Simulation summary

1. Cs2Cu2Cl2IBr [No. 38], uniaxially strained by +1.5% along [001]: r2SCAN lowest optical phonon at the zone centre (negative if imaginary) 36.59 cm⁻¹
2. KNbS3 [No. 38]: PBEsol lowest optical phonon at the zone centre (negative if imaginary) 79.91 cm⁻¹
3. Sc4La3BiO12 [P1], -2% biaxial strain in the (001) plane: r2SCAN lowest optical phonon at the zone centre (negative if imaginary) 48.04 cm⁻¹, mean electronic relative permittivity 4.919, long-wavelength refractive index (mean over directions) 2.218
4. BaPd2Sn [No. 166], keeping the BaRh2Sn lattice: HSE06 lowest optical phonon at the zone centre (negative if imaginary) 58.23 cm⁻¹
5. CuCd [No. 62], keeping the PdCd lattice: HSE06 lowest optical phonon at the zone centre (negative if imaginary) 47.29 cm⁻¹
6. CaOCl [No. 12]: HSE06+D3 lowest optical phonon at the zone centre (negative if imaginary) 94.60 cm⁻¹
7. ScZnGaSi [No. 47]: MACE-MPA-0 (machine-learned potential) lowest optical phonon at the zone centre (negative if imaginary) 103.6 cm⁻¹
8. ScVO4 [No. 141], keeping the DyVO4 lattice: MACE-MPA-0 (machine-learned potential) lowest optical phonon at the zone centre (negative if imaginary) -142.9 cm⁻¹
9. PtZnC4N4 [No. 132]: r2SCAN lowest optical phonon at the zone centre (negative if imaginary) 37.00 cm⁻¹
10. Mn2OSe [P3m1], at 1 GPa: HSE06 lowest optical phonon at the zone centre (negative if imaginary) 60.49 cm⁻¹
11. ZrGa2 [No. 191]: SOGGA lowest optical phonon at the zone centre (negative if imaginary) 45.79 cm⁻¹
12. CaAu3B [No. 187]: PBEsol lowest optical phonon at the zone centre (negative if imaginary) 18.61 cm⁻¹